| formula | symmetry | functional | remark | result |
|---|---|---|---|---|
| Ta2PtTi3 | R-3m, no. 166 | HISS | without LO-TO splitting | highest zone-center phonon 458 cm⁻¹ |
| Na3Li3H4At2 | C222 | AM05 | doubtful | electron effective mass 0.39 electron masses |